[mBEEF] Zr5Ag in P4/mmm, V_Zr× (site 1 of 3), Ag-rich environment, 24 atoms per supercell (remark: doubtful: it includes the strain energy of another functional's geometry): defect formation energy = 2.18 eV
[r2SCAN+D3(BJ)-ATM] HfTi3Si2C6 in P3m1, V_C× (site 4 of 6), 48-atom supercell, elemental reference states: defect formation energy = 2.31 eV
[r2SCAN meta-GGA] Fe5Co3 in P4/mmm, Fe_Co× (site 2 of 2), Fe-rich environment, 32 atoms per supercell: defect formation energy = -0.05 eV
[SevenNet-0 (machine-learned potential)] Si4GeSn3 in P3m1, V_Ge×, 32-atom supercell, elemental reference states: defect formation energy = 0.28 eV
[r2SCAN meta-GGA] Ti3AlN2 MAX phase, V_Al×, 48-atom supercell, elemental reference states: defect formation energy = 3.50 eV
[r2SCAN+SOC] SnSb3 in Pmm2, H_i×, Sn-rich environment, 32 atoms per supercell (remark: doubtful: it includes the strain energy of another functional's geometry): defect formation energy = 0.80 eV
[r2SCAN meta-GGA] Cu2Cr3SbSe8 in R-3m, V_Se× (next to 2 Cr, 1 Cu and 1 Sb), 28-atom supercell, elemental reference states: defect formation energy = 2.01 eV
[DFT (PBEsol)] Ba2AlSiP in P-1, V_P×, 30-atom supercell, elemental reference states: defect formation energy = 1.94 eV